At the DD-r2SCAN level, a V(Al) center in sapphire (alumina) (net spin 2 μB at charge +1 and 3 μB at charge 0, in a metastable form at charge +1) (remark: may be a broken-symmetry spin state; the spin is unsure; the carrier changes its orbital on the way; such barriers missed their lab check, and real ones can be far lower) shows a Marcus barrier height for hole trapping at the defect with charge 0 of 0.04 eV.

According to HISS, a V(Zr) center in monoclinic zirconia (No. 14) (net spin 0 μB at charge 0 and 1 μB at charge -1) (remark: a lower electronic state was found; one vibration describes it poorly; the host also self-traps holes; from an extrapolated curve; such barriers missed their lab check, and real ones can be far lower) has a Marcus barrier height for hole trapping at the defect with charge -1 of 0.12 eV.

At the HISS level, an Os(Hf) center in monoclinic hafnium oxide (No. 14) (net spin 3 μB at charge +1 and 2 μB at charge 0) (remark: such barriers missed their lab check, and real ones can be far lower) shows a Marcus electron-capture barrier, q = +1 of 1.86 eV.

At the HSE06 level, the V(O)–V(Ga) complex in IGZO (No. 10) (with its cations ordered, on the O site with 2 Ga + 2 Zn neighbours at a mean 1.99 Å, net spin 1 μB at charge +2 and 2 μB at charge +1, in a metastable form at charge +2) (remark: may be a broken-symmetry spin state; one charge is never the lowest (negative U); from an extrapolated curve; such barriers missed their lab check, and real ones can be far lower) shows a Marcus electron-capture barrier, q = +2 of 0.78 eV and a Marcus barrier height for hole trapping at the defect with charge +1 of 0.11 eV.

At the DD-r2SCAN level, an Ir(i) center in 4H-silicon carbide (net spin 1 μB at charge +2 and 0 μB at charge +1, in a metastable form at charge +1) (remark: one charge is never the lowest (negative U); a lower electronic state was found; other motions may carry the capture; such barriers missed their lab check, and real ones can be far lower) shows a Marcus electron-capture barrier, q = +2 of 0.36 eV.

According to r2SCAN, Zn on La's site in hexagonal La2O3 (P-3m1) (net spin 1 μB at charge -2 and 0 μB at charge -3) (remark: one charge is never the lowest (negative U); the carrier changes its orbital on the way; such barriers missed their lab check, and real ones can be far lower) has a Marcus electron-capture barrier, q = -2 of 0.09 eV.

According to r2SCAN, the V(O)–Sn(Si) complex in quartz (silica) (No. 154) (net spin 0 μB at charge +2 and 1 μB at charge +1) (remark: it has rearranged away from the named sites; one charge is never the lowest (negative U); an unsure charge correction; other motions may carry the capture; one vibration describes it poorly; such barriers missed their lab check, and real ones can be far lower) has a Marcus electron-capture barrier, q = +2 of 1.04 eV.

According to HSE06, the Cl(i)–Sb(Si) complex in diamond cubic silicon (net spin 1 μB at charge +1 and 0 μB at charge 0, in a metastable form at charge 0) (remark: one charge is never the lowest (negative U); the pair isn't bound at some charges; one vibration describes it poorly; such barriers missed their lab check, and real ones can be far lower) has a Marcus electron-capture barrier, q = +1 of 0.01 eV.

At the r2SCAN level, the H(i)–V(O) complex in beta-gallium oxide (on the O site with 4 Ga neighbours at a mean 2.01 Å, net spin 0 μB at charge +3 and 1 μB at charge +2, in a metastable form at charge +2) (remark: one charge is never the lowest (negative U); the pair isn't bound at some charges; the host also self-traps holes; from an extrapolated curve; such barriers missed their lab check, and real ones can be far lower) shows a Marcus barrier height for hole trapping at the defect with charge +2 of 1.00 eV.

According to r2SCAN, a Zn(Si) center in beta-silicon nitride (net spin 1 μB at charge +1 and 2 μB at charge 0) (remark: the spin is unsure; a lower electronic state was found; one vibration describes it poorly; other motions may carry the capture; the carrier changes its orbital on the way; one charge would lose its carrier to a band; from an extrapolated curve; such barriers missed their lab check, and real ones can be far lower) has a Marcus electron-capture barrier, q = +1 of 0.11 eV.

According to r2SCAN, a Si(Al) center in w-aluminum nitride (net spin 1 μB at charge 0 and 0 μB at charge -1) (remark: one charge is never the lowest (negative U); from an extrapolated curve; such barriers missed their lab check, and real ones can be far lower) has a Marcus electron-capture barrier, q = 0 of 0.37 eV and a Marcus barrier height for hole trapping at the defect with charge -1 of 1.76 eV.

At the r2SCAN level, a Si(N) center in alpha-gallium nitride (net spin 2 μB at charge +1 and 1 μB at charge 0) (remark: one charge is never the lowest (negative U); the same atoms are lower as another defect; the carrier changes its orbital on the way; such barriers missed their lab check, and real ones can be far lower) shows a Marcus electron-capture barrier, q = +1 of 0.78 eV and a Marcus barrier height for hole trapping at the defect with charge 0 of 0.03 eV.